Computed values

LDA gives GaCdInO4 [R3m] an average electron effective mass of 0.16 m0.
GGA-PBEsol predicts that ordered Cd0.8Hg0.2Te [Imm2] (+1.5% uniaxial strain along [100]) (remark: doubtful: the gap is so narrow that the bands may be inverted) has an average electron effective mass of 0.03 m0.